DFT results

With LAK on r²SCAN geometries, we obtain for a Zn atom (bonded to 4 O; 2.69 Å from the defect) at interstitial H (charge +1; as a hydroxyl; nearest metals Zn at 2.4 Å, Zn at 2.4 Å, Zn at 2.5 Å, Zn at 2.7 Å and Zn at 2.8 Å) in amorphous oxide with a metal composition of In:Ga:Zn = 1:1:4 (remark: such values missed their lab check; a learned potential made the glass) a ⁶⁷Zn quadrupole coupling C_Q (eQV_zz/h) of 15.4 MHz. Calculations on an adlayer of CO on Si-terminated MnP-type RhSi(011) (axes b < a < c) (1.58 nm² cell) with rev-vdW-DF2 yield a work function at a coverage of 0.6 per nm² of 4.96 eV, an average Bader charge per adsorbate at a coverage of 0.6 nm⁻² of -0.22 e, a work function at a coverage of 2.5 per nm² of 5.11 eV, an average Bader charge per adsorbate at a coverage of 2.5 nm⁻² of -0.16 e, a work function at a coverage of 5.1 per nm² of 5.28 eV and an average Bader charge per adsorbate at a coverage of 5.1 nm⁻² of -0.16 e.